First-principles data

Compound; Space group; System; Theory; Remark; Result
MgYAg; P-62m, No. 189; -; LAK; -; mean density of states in a window of roughly ±0.4 eV centred on EF 0.779 states/eV per atom
Sc6Se5; C2/m, No. 12; -; r2SCAN; -; mean density of states in a window of roughly ±0.4 eV centred on EF 0.617 states/eV per atom
Ta2Ti6Si5Ge3; Pm, No. 6; -; PBEsol; -; mean density of states in a window of roughly ±0.4 eV centred on EF 0.608 states/eV per atom
Fe4CoNi15; P4/mmm, No. 123; -; r²SCAN+rVV10; -; "mean density of states in a window of roughly ±0.4 eV centred on EF 0.713 states/eV per atom; spin polarisation in the vicinity of the Fermi level -62.34 %; maximum site-projected spin moment 3.197 μB"
LaCrFeP2; I-4m2, No. 119; Cu_Fe defect, 1 out of 5; WC; -; "mean density of states in a window of roughly ±0.4 eV centred on EF 0.692 states/eV per atom; spin polarisation in the vicinity of the Fermi level -12.66 %; total magnetic moment per cell 13.93 μB; maximum site-projected spin moment 1.623 μB"
AuCu7Sn8; P-3m1, No. 164; V_Cu⁰ defect (site 4 of 4), 48-atom supercell; optB88-vdW; -; mean density of states in a window of roughly ±0.4 eV centred on EF 0.354 states/eV per atom
SrMg2In9; P4/mmm, No. 123; C_i⁰ defect, 24-atom supercell; PBEsol; -; mean density of states in a window of roughly ±0.4 eV centred on EF 0.421 states/eV per atom
Co3Pt2Ni3; P-4m2, No. 115; Zn_Co defect (next to 2 Co, 6 Ni and 4 Pt), 1 out of 12; r2SCAN; -; "mean density of states in a window of roughly ±0.4 eV centred on EF 0.817 states/eV per atom; spin polarisation in the vicinity of the Fermi level -66.25 %; total magnetic moment per cell 33.75 μB; maximum site-projected spin moment 2.087 μB"
SrLa3Zn2; P4/mmm, No. 123; Al_Zn defect, 1 out of 8; HSE06; -; mean density of states in a window of roughly ±0.4 eV centred on EF 0.861 states/eV per atom
BaSrPt2In4; P-1, No. 2; -; r2SCAN; -; mean density of states in a window of roughly ±0.4 eV centred on EF 0.394 states/eV per atom
LaZn3Si; Fmm2, No. 42; -; HSE06; -; "mean density of states in a window of roughly ±0.4 eV centred on EF 0.217 states/eV per atom; isotropic shear modulus μ (Hill approximation) 62.74 GPa; polycrystalline Young's modulus (Hill) 149.0 GPa; νH 0.188; speed of sound (longitudinal, polycrystalline) 5.085 km s⁻¹; transverse wave speed cT in a polycrystalline solid 3.154 km s⁻¹"
LaScAl4; F-43m, No. 216; Zr_Sc defect, 1 out of 4; PBEsol; -; mean density of states in a window of roughly ±0.4 eV centred on EF 0.594 states/eV per atom
Ba2FeTaO6; P4/mmm; -; r2SCAN; not the ground state; "mean density of states in a window of roughly ±0.4 eV centred on EF 0.136 states/eV per atom; spin polarisation in the vicinity of the Fermi level -64.39 %; maximum site-projected spin moment 3.919 μB"
CaF2-type PtAl2; -; Co_Pt defect, 1 out of 8; r2SCAN; -; mean density of states in a window of roughly ±0.4 eV centred on EF 0.413 states/eV per atom
Y4ZnGa3; Pmm2, No. 25; Li_Ga defect (site 3 of 3), 1 out of 12; vdW-DF2; -; mean density of states in a window of roughly ±0.4 eV centred on EF 1.068 states/eV per atom
La2Rh4ZnGa3; P-4m2, No. 115; -; rev-vdW-DF2; -; mean density of states in a window of roughly ±0.4 eV centred on EF 0.492 states/eV per atom
Ti3NbGe8; C222, No. 21; Hf_Nb defect, 1 out of 4; BEEF-vdW; -; mean density of states in a window of roughly ±0.4 eV centred on EF 0.340 states/eV per atom
NbTe5; Cmcm, No. 63; Sb_Nb defect, 1 out of 6; TM; -; mean density of states in a window of roughly ±0.4 eV centred on EF 0.407 states/eV per atom
Sr6AgIn; C2/m, No. 12; V_Sr⁰ defect (13-fold site), 32-atom supercell; PBEsol; -; mean density of states in a window of roughly ±0.4 eV centred on EF 1.015 states/eV per atom
CoAg3TiAl3; P2, No. 3; -; PBEsol; -; mean density of states in a window of roughly ±0.4 eV centred on EF 0.531 states/eV per atom
Ta9Re2Si16; P1, No. 1; small pair separation; r²SCAN+SOC; -; mean density of states in a window of roughly ±0.4 eV centred on EF 0.319 states/eV per atom
Zr3Ni2Si4; C2/m, No. 12; V_Zr⁰ defect (12-fold site), 27-atom supercell; HSE06; -; mean density of states in a window of roughly ±0.4 eV centred on EF 0.351 states/eV per atom
Cu3Au-type TiPt3; -; Sc_Pt defect, 1 out of 24; r2SCAN; -; mean density of states in a window of roughly ±0.4 eV centred on EF 0.689 states/eV per atom
Sc3Fe4Ge2Si2; Immm, No. 71; -; PBEsol; not the ground state; "mean density of states in a window of roughly ±0.4 eV centred on EF 0.903 states/eV per atom; spin polarisation in the vicinity of the Fermi level -36.22 %; maximum site-projected spin moment 1.522 μB"